DFT results

formula  space group  system  theory  remark  result
HfZrO4  Pc  complex of a H interstitial defect and Al replacing Zr, polar orthorhombic phase, Hf and Zr in alternate (001) planes, charge +1, spin 1/2, about C1 symmetry, nucleus: Zr with 7 O at 2.04 to 2.25 Å, 2.04 Å from the atom with the most spin  PBEsol on HSE06 geometries  a lower, rearranged state exists  ⁹¹Zr quadrupole coupling constant C_Q 32.7 MHz; net unpaired spin inside the atomic Voronoi polyhedron -0.012 electrons
monoclinic ZrO2  P21/c  complex of Nb replacing Zr and N replacing O, charge +1, spin 1/2, on the O site with 3 Zr at a mean 2.09 Å, about C1 symmetry, nucleus: Zr with 6 O at 2.03 to 2.27 Å and 1 N at 2.25 Å, 2.25 Å from the atom with the most spin  PBEsol on HSE06 geometries  not checked against measurements; this charge is never the stable one  ⁹¹Zr quadrupole coupling constant C_Q -26.2 MHz